Calculated properties

rhombohedral NaNbO3 (sodium metaniobate) (space group R3m, No. 160); r²SCAN+rVV10; D_calc 4.40 g/cm3; E_coh 6.04 eV per atom; vs measured: NaNbO3 (orthorhombic, Pbcm): density = 4.55 g/cm³
3R-tantalum carbosulfide; r²SCAN+rVV10; D_calc 9.20 g/cm3; energy relative to competing phases 44 meV atom⁻¹; E_coh 7.10 eV per atom; Fermi-level density of states 0.14 per eV per atom
orthorhombic TlCaYSe3 (space group Imm2, No. 44); r²SCAN+rVV10; D_calc 5.75 g/cm3; energy relative to competing phases 82 meV atom⁻¹; E_coh 4.60 eV per atom
Ge2Se3Cl2 (space group Cm); r2SCAN; D_calc 3.61 g/cm3; energy relative to competing phases 19 meV atom⁻¹; E_coh 3.14 eV per atom
NbOBr2 (space group C2); rev-vdW-DF2; D_calc 4.85 g/cm3
rhombohedral MgMo2CH4 (space group R-3m, No. 166); r2SCAN; D_calc 5.75 g/cm3; E_coh 3.74 eV per atom; Fermi-level density of states 0.368 per eV per atom
hexagonal Th3PtCd5 (space group P-6, No. 174); r2SCAN; D_calc 10.79 g/cm3; energy relative to competing phases 5 meV atom⁻¹; E_coh 3.66 eV per atom; Fermi-level density of states 0.47 per eV per atom
orthorhombic OsSb2 (osmium diantimonide) (space group Pnnm, No. 58), no spin; r²SCAN+rVV10; D_calc 11.19 g/cm3; E_coh 4.79 eV per atom; vs measured: OsSb2 (loellingite, Pnnm): density = 11.291 g/cm³